First-principles data

| crystal | system | functional | remark | result |
|---|---|---|---|---|
| amorphous In-Ga-Zn oxide (In:Ga:Zn = 1:4:1) | nearest metal to an H on metal at an O vacancy holding two H (charge +2) | LAK ΔSCF on r2SCAN geometries | not checked against measurements; a learned potential made the glass; some sites include a lasting rearrangement of the glass | 1σ spread of the Ga 2p core-level binding-energy shift over 7 sites where that atom is Ga 0.28 eV |
| In-Ga-Zn oxide (amorphous, 1:3:2 metal atomic ratio) | metal atom (of those within 4 Å) whose 1s level changes most at interstitial H (charge +1) | HSE06 ΔSCF on r2SCAN geometries | not checked against measurements; a learned potential made the glass; some sites include a lasting rearrangement of the glass | 1σ spread of the Ga 2p core-level binding-energy shift over 15 sites where that atom is Ga 0.25 eV; 1σ spread of the In 3d core-level binding-energy shift over 5 sites where that atom is In 0.24 eV; 1σ spread of the Zn 2p core-level binding-energy shift over 15 sites where that atom is Zn 0.29 eV |
| amorphous In-Ga-Zn oxide (In:Ga:Zn = 3:2:1) | metal with a share of the trapped electrons at an O vacancy holding one H (charge -1; with two electrons trapped on metals) | HSE06 ΔSCF on r2SCAN geometries | not checked against measurements; a learned potential made the glass; most sites may ionize in a larger cell; some sites include a lasting rearrangement of the glass; most sites are probably less stable than at charge +1 | 1σ spread of the Ga 2p core-level binding-energy shift over 18 sites where that atom is Ga 0.32 eV; 1σ spread of the In 3d core-level binding-energy shift over 39 sites where that atom is In 0.32 eV |
| In-Ga-Zn oxide (amorphous, 2:1:1 metal atomic ratio) | metal with a share of the trapped electrons at an O vacancy holding one H (charge -1; with two electrons trapped on metals) | HSE06 ΔSCF on r2SCAN geometries | not checked against measurements; a learned potential made the glass; most sites may ionize in a larger cell; some sites aren't minima in HSE06; some sites include a lasting rearrangement of the glass; most sites are probably less stable than at charge +1 | 1σ spread of the Ga 2p core-level binding-energy shift over 21 sites where that atom is Ga 0.26 eV; 1σ spread of the In 3d core-level binding-energy shift over 33 sites where that atom is In 0.22 eV; 1σ spread of the Zn 2p core-level binding-energy shift over 5 sites where that atom is Zn 0.29 eV |